DFT results

At the r²SCAN level, CaRh₄As₂ [P4₂/mnm] shows an imaginary dielectric function ε2 (interband only) at 3 eV of 9.7 and an imaginary dielectric function ε2 (interband only) at 5 eV of 6.3.
At the r²SCAN level, Nb₂PdPt₃ [Pmm2] shows an imaginary dielectric function ε2 (interband only) at 3 eV of 25 and an imaginary dielectric function ε2 (interband only) at 5 eV of 10.